Calculated properties

r2SCAN+rVV10 run on bare β-Ga2O3(010), C atom (in C4H10AlO; bonded to 3 H and Al) of reacted AlMe2(OiPr) (split into C4H10AlO (on Ga and O) and CH3 (on Ga)), coverage 0.73 per nm² (remark: the surface is metastable, as it has a lower form; other products may be lower) finished: shortest C-H bond distance = 1.09 angstrom, maximum bond distance r_max(C–H) = 1.10 angstrom, internuclear distance of the carbon-aluminum bond = 1.95 angstrom, height relative to the topmost heavy atom of the surface before adsorption = 2.8 angstrom
r2SCAN+rVV10 run on bare Ru(0001), C atom (bonded to 2 H, N and C; one of 6 alike) of intact adsorbed Ta(NtBu)(NEt2)3, coverage 0.63 per nm² finished: shortest C-H bond distance = 1.08 angstrom, maximum bond distance r_max(C–H) = 1.10 angstrom, internuclear distance of the carbon-nitrogen bond = 1.48 angstrom, bond length d(C-C) = 1.52 angstrom, height relative to the topmost heavy atom of the surface before adsorption = 3.3 angstrom
r2SCAN+rVV10 run on hydroxylated hexagonal La₂O₃(0001) (10.0 OH/nm²), C atom (in C9H24N3Zr; bonded to 2 H, N and C; one of 3 alike) of the adsorbed product of the step O-H* + Zr(NEtMe)4 → O-Zr(NEtMe)3* + HNEtMe, 0.83 nm⁻² coverage (remark: one of several forms of this termination; the surface is metastable, as it has a lower form; the product may have lower forms) finished: shortest C-H bond distance = 1.10 angstrom, maximum bond distance r_max(C–H) = 1.11 angstrom, internuclear distance of the carbon-nitrogen bond = 1.44 angstrom, bond length d(C-C) = 1.53 angstrom, height relative to the topmost heavy atom of the surface before adsorption = 2.2 angstrom